[r2SCAN meta-GGA] CNb₂P (space group P6₃/mmc), phosphorus-site arsenic (As_P), 1 in 8: substitution energy = 0.59 eV
[PET-OMAD-S (machine-learned potential)] γ-Ge₃N₄ (space group Fd-3m), nitrogen-site selenium (Se_N), 1 in 16: substitution energy = 3.41 eV
[DFT (PBE)] HfPtSe4 (space group P-3m1), Br substituting for Se (next to 3 Pt), 1 in 16 (remark: doubtful: it includes the strain energy of another functional's geometry): substitution energy = 0.66 eV
[DFT-LDA] Cd₂S₃SeZn₂ (space group P3m1), sulfur-site bromine (Br_S) (site 2 of 3), 1 in 12 (remark: doubtful: it includes the strain energy of another functional's geometry): substitution energy = 1.31 eV
[vdW-DF-cx] alpha-MoTe₂, molybdenum-site iron (Fe_Mo), under +2% of biaxial strain in the (0001) plane, 1 in 8 (remark: doubtful: it includes the strain energy of another functional's geometry): substitution energy = 1.73 eV
[DFT-LDA] ordered Hf₀.₅Zr₀.₅S₂ (space group P-3m1), zirconium-site antimony (Sb_Zr), 1 in 4: substitution energy = 4.72 eV
[DFT (PBEsol)] Mn₃Na₂O₇ (space group P-1), oxygen-site hydrogen (H_O) (site 5 of 7), 1 in 14: substitution energy = 3.58 eV
[r2SCAN meta-GGA] ordered Sn₀.₂₅Si₀.₂₅Ge₀.₅ (space group R3m), silicon-site indium (In_Si) (site 2 of 2), 1 in 8 (remark: doubtful: it includes the strain energy of another functional's geometry): substitution energy = 0.13 eV
[MACE-MPA-0 (machine-learned potential)] MgS₃Se₃Zn₅ (space group P3m1), zinc-site copper (Cu_Zn) (site 1 of 5), 1 in 15: substitution energy = 1.23 eV
[DFT (PBE)] Zr3Sn3N8 (space group R-3m), O substituting for N (next to 3 Sn and 1 Zr), 1 in 16: substitution energy = -2.02 eV
[SevenNet-l3i5 (machine-learned potential)] Pb₃S₂Se (space group I4/mmm), sulfur-site phosphorus (P_S), 1 in 10: substitution energy = 1.24 eV
[PET-OMAD-S (machine-learned potential)] zinc-blende GaN (space group F-43m), P substituting for N, 1 in 27: substitution energy = 2.34 eV
[MACE-MPA-0+D3(BJ) (machine-learned potential)] K2NaGaAs2 (space group C2/c), Pb substituting for Ga, 1 in 4: substitution energy = 1.15 eV
[r2SCAN meta-GGA] Cu₂Sb₂Sr (space group Cmme), antimony-site cadmium (Cd_Sb) (5-fold site), 1 in 12: substitution energy = 1.31 eV
[DFT-LDA] Cd₃Se₂Te (space group P3m1), selenium-site arsenic (As_Se) (site 1 of 2), 1 in 18: substitution energy = 1.63 eV
[PET-OMAD-S (machine-learned potential)] Al₂As₃BiGa₂ (space group Pm), arsenic-site phosphorus (P_As) (site 2 of 3), 1 in 12: substitution energy = -0.08 eV
[DFT-LDA] MoS₂Se₂Ta (space group P-6m2), selenium-site arsenic (As_Se), 1 in 8 (remark: doubtful: it includes the strain energy of another functional's geometry): substitution energy = 1.54 eV
[SevenNet-0+D3(BJ) (machine-learned potential)] diopside (CaMgO₆Si₂) (space group C2/c), magnesium-site copper (Cu_Mg), 1 in 4: substitution energy = 5.72 eV
[revPBE] SrPdZnSi2 (space group I-4m2), Au substituting for Zn, 1 in 5 (remark: doubtful: it includes the strain energy of another functional's geometry): substitution energy = -0.35 eV
[DFT (PBEsol)] CN₅Ti₆ (space group P2/m), titanium-site molybdenum (Mo_Ti) (site 2 of 4), 1 in 12 (remark: doubtful: it includes the strain energy of another functional's geometry): substitution energy = 2.95 eV
[r2SCAN meta-GGA] Au3CuIn2 (space group P4mm), Ag substituting for Au (next to 1 Au, 4 Cu and 5 In), 1 in 12: substitution energy = 0.40 eV
[DFT (PBE)] MoS₂Se₆W₃ (space group P3m1), sulfur-site arsenic (As_S) (next to 3 Mo), 1 in 6 (remark: doubtful: it includes the strain energy of another functional's geometry): substitution energy = 1.67 eV
[DFT (PBEsol)] AlB2-type TaB2 (space group P6/mmm), Nb substituting for Ta, under +0.75% of biaxial strain in the (0001) plane, 1 in 8 (remark: doubtful: it includes the strain energy of another functional's geometry): substitution energy = -0.30 eV
[PET-OMat-S+D3(BJ) (machine-learned potential)] beta-N₄Si₃ (space group P6₃/m), silicon-site antimony (Sb_Si), 1 in 18: substitution energy = 6.12 eV
[DFT (PBEsol)] PtCuAl4 (space group R-3m), Sn substituting for Al (10-fold site), 1 in 16: substitution energy = 0.35 eV
[DFT (PBE)] moissanite-6H (CSi), silicon-site antimony (Sb_Si) (site 2 of 3), 1 in 24 (remark: doubtful): substitution energy = 4.46 eV
[DFT-LDA] Al₂O₃ (space group R3m), oxygen-site chlorine (Cl_O) (site 2 of 3), 1 in 21 (remark: doubtful: it includes the strain energy of another functional's geometry): substitution energy = 6.84 eV
[DFT (PBE)] hexagonal Laves phase CaMg₂, calcium-site zirconium (Zr_Ca), 1 in 12 (remark: doubtful: it includes the strain energy of another functional's geometry): substitution energy = 1.30 eV
[SevenNet-l3i5 (machine-learned potential)] Bi₃SbSe₃Te₃, bismuth-site titanium (Ti_Bi) (site 1 of 3) in a sheet, 1 in 6: substitution energy = -1.59 eV
[DFT (PBEsol)] N₂Sr₂Zn (space group I4/mmm), strontium-site scandium (Sc_Sr), 1 in 10 (remark: doubtful): substitution energy = -0.76 eV
[DFT (PBEsol)] Bi₄Sb₂Te₉, antimony-site titanium (Ti_Sb) in a sheet, 1 in 4: substitution energy = -0.93 eV
[WC] GeSb₂Te₄ (space group R3m), antimony-site tin (Sn_Sb) (site 2 of 2), 1 in 8 (remark: doubtful: it includes the strain energy of another functional's geometry): substitution energy = -0.52 eV